The (110) face of tetragonal TaRu2Al [P4/mmm] (6.5 Å thin film) was studied in DFT-PBEsol, where its density of states N(E) averaged over approximately EF ± 0.2 eV equals 0.759 states/eV per atom.